Al2Ga2BAs5 (R3m, #160), (11-20)-oriented surface, 5.8 Å film by PET-OMat-S (machine-learned potential) -> surface energy γ 0.52 J/m²
TaSiP, (100)-cut slab, about 8 Å thick (on the ordered crystal's own axes), with V for the outermost Ta by mBEEF (remark: doubtful) -> work function 5.08 eV